Calculated properties

Crystal, Space group, Method, L* (CIELAB colour), a* coordinate in CIELAB color space, CIELAB yellow-blue coordinate b*, Chroma C*
Y2Ru3Pd, R-3m, r2SCAN meta-GGA, 86, -3, 6, 7
MgZr2N, R3m, r2SCAN meta-GGA, 75, -3, 4, 5
Zr2Zn2GaAl, P-6m2, r2SCAN meta-GGA, 75, 2, 5, 5
Li2IrPtCd2In2, P-4m2, r2SCAN meta-GGA, 78, 7, 13, 15
La2Ir4Sn3Ge, P-4m2, r2SCAN meta-GGA, 74, 4, 2, 4
Sc2Zr2BiAs, I4mm, r2SCAN meta-GGA, 73, 2, 7, 7
Mg4Ga2Bi, I-4m2, r2SCAN meta-GGA, 83, 1, -3, 4
La3Cu4Zn4, Immm, r2SCAN meta-GGA, 82, 0.00, 4, 4
VFeRuSi, F-43m, r2SCAN meta-GGA, 79, 1, -2, 2
CaRhGa3, I4mm, r2SCAN meta-GGA, 87, -3, 14, 15
Y3Cu2Ga, P-3m1, r2SCAN meta-GGA, 73, 1, 2, 2
Ca2Ni3PdAs4, P-4m2, r2SCAN meta-GGA, 76, 5, 20, 21
Y2Au2Ga3, C2/m, r2SCAN meta-GGA, 79, -1, 4, 4
Sc4CuAu3, R-3m, r2SCAN meta-GGA, 64, 17, 8, 18
ScZr3Sb2, I4mm, r2SCAN meta-GGA, 74, 3, 8, 8
Sn3SbAs4, Cmmm, r2SCAN meta-GGA, 91, 0.00, -2, 2
RhIrPd, P-3m1, r2SCAN meta-GGA, 91, 0.00, 2, 2
RbCd2F6, P-31m, r2SCAN meta-GGA, 62, -5, 93, 93
Sc2TiInC, P4/mmm, r2SCAN meta-GGA, 77, -3, 0.00, 3
Zr6Ge2B, P-62m, r2SCAN meta-GGA, 78, 1, 17, 17
ScZnGa5, P4/mmm, r2SCAN meta-GGA, 88, 0.00, 3, 3
NiSc2N2, I4/mmm, r2SCAN meta-GGA, 60, -4, 5, 7
CaMnCoC2, I-4m2, r2SCAN meta-GGA, 68, 0.00, 0.00, 1
Co2FeAl, P4/mmm, r2SCAN meta-GGA, 81, -4, 5, 6
BaRhSn2Ge, I4mm, r2SCAN meta-GGA, 75, 2, -2, 2
BaLaAu4, I-4m2, r2SCAN meta-GGA, 76, -2, 5, 5
Gd2AuAl6Si4, R-3m, r2SCAN meta-GGA, 75, 1, 0.00, 1
NaYB12, Fm-3m, r2SCAN meta-GGA, 65, -4, -3, 5
NbFeRu2, Fm-3m, r2SCAN meta-GGA, 79, 0.00, -7, 7
Cu2SbSe4, P-42m, r2SCAN meta-GGA, 55, 4, -2, 5
CaLaNi2In4, Amm2, r2SCAN meta-GGA, 79, -2, 2, 2
Sc3ZrSn2, Cmmm, r2SCAN meta-GGA, 75, 2, 5, 5